DFT results

According to DFT-PBEsol, Ni2ThGe2 (space group I4/mmm) (-0.75% biaxial strain in the (001) plane) has a mean atomic volume of 16.3 Å^3/atom.
At the PBE+D3(BJ) level, ordered CdS0.5Se0.5 (space group R3m) (+2% biaxial strain in the (0001) plane) shows a mean atomic volume of 27.5 Å^3/atom.
According to PET-OMAD-S (machine-learned potential), TaMo (space group R-3m) (+4.5% biaxial strain in the (0001) plane) has a mean atomic volume of 17.1 Å^3/atom.
At the PET-OMAD-S (machine-learned potential) level, TaK2AsO6 (space group Fm-3m) shows a mean atomic volume of 11.5 Å^3/atom.
According to DFT-PBEsol, cubic perovskite CrBaO3 (remark: not the ground state) has a mean atomic volume of 11.7 Å^3/atom.
According to DFT-PBE, WNb (space group Cmmm) has a mean atomic volume of 16.9 Å^3/atom.
According to GFN1-xTB (tight binding), Nb3WS7Se (space group P3m1) has a mean atomic volume of 16.6 Å^3/atom.
According to GFN1-xTB (tight binding), HfSi3C4 (space group P3m1) has a mean atomic volume of 12.5 Å^3/atom.